monoclinic Sc2InAl3Mg3O12 in Cm, monoclinic
functional: DFT-HSE06
calculated electronic band gap: 5.38 eV

BN in F-43m, (110) surface, 3.8 Å film
functional: HSEsol
calculated electronic band gap: 1.76 eV
measured: bulk BN (cubic, F-43m): band gap 6.4 eV